{"formula": "bare Co(0001) substrate", "case": "ordered monolayer of the carboxylic acid C5H10O2 (R-COOH → RCOO* + ½ H2, R = butyl), molecular coverage 3.81 nm⁻², 1 per periodic cell", "xc": "optB88-vdW on rev-vdW-DF2 geometries", "remark": "not checked against measurements; uncertain by about 0.2 μB", "spin moment of the ferromagnetic slab after coating minus that before [μB per molecule]": -0.1}